First-principles data

- CaSb3O7 (Pnma): r2SCAN meta-GGA formation energy -1.68 eV atom⁻¹
- AgZn2AlTe4 (I-42m): r2SCAN meta-GGA formation energy -0.50 eV atom⁻¹
- Hf3CAs (Cmcm): r2SCAN meta-GGA formation energy -1.03 eV atom⁻¹
- TiMoB (Cmcm): r2SCAN meta-GGA formation energy -0.64 eV atom⁻¹
- Ba3OTe2 (Pnma): r2SCAN meta-GGA formation energy -2.32 eV atom⁻¹
- TlAg2GaSe4 (I-4): r2SCAN+rVV10 formation energy -0.36 eV atom⁻¹
- Nb4SiC3 (P6_3/mmc): r2SCAN meta-GGA formation energy -0.61 eV atom⁻¹
- Pd5GaAs (P4/mmm): r2SCAN meta-GGA formation energy -0.50 eV atom⁻¹